| Crystal | Space group | Theory | Incompressibility [GPa] |
|---|---|---|---|
| HfTi2MnCo8 | R3m, no. 160 | DFT-r2SCAN | 178 |
| Cu2NiSiO5 | C2/m | r2SCAN+U | 132 |
| Bi3InSe6 | R3m | r2SCAN+rVV10 | 34 |
| Ti8GeSi7 | P-1, no. 2 | DFT-r2SCAN | 152 |